{"compound": "ordered CdSiP₀.₅Sb₀.₅As", "space_group": "C2", "system": "+2% strain along [010], no Poisson relaxation", "method": "HSE06", "theoretical smallest direct gap [eV]": 1.180, "energy relative to the unstrained cell [meV/atom]": 3.093, "uniaxial stress, positive in tension [GPa]": 1.990}
{"compound": "Cd₂Mg₅O₇", "space_group": "R3m", "method": "PBEsol", "elastic Debye temperature [K]": 404.9}